Calculated properties

Q: What does mBJ give for orthorhombic Ge2ZrO6 (space group Immm, No. 71)?
A: The mean electron effective mass is 0.37 electron masses.

Task: estimate the DFT (PBEsol) result for tetragonal Ba2Zr6BCl17 (space group I4/m, No. 87) (under biaxial strain of +1.2% in the (110) plane).
Answer: mean electron effective mass 1.69 electron masses

Q: What does DFT-LDA give for hexagonal SiP2O7 (space group P63/m, No. 176) (under biaxial strain of +2% in the (0001) plane, other dimensions fixed)?
A: The mean electron effective mass is 0.68 electron masses.

Q: What does PBE+D3(BJ) give for RbBH8O7 (space group P-1) (remark: doubtful)?
A: The mean electron effective mass is 2.29 electron masses.